First-principles data

According to DFT-PBEsol, a TaNb4S4(120) slab (I4/m, tetragonal) has a work function of 3.75 eV.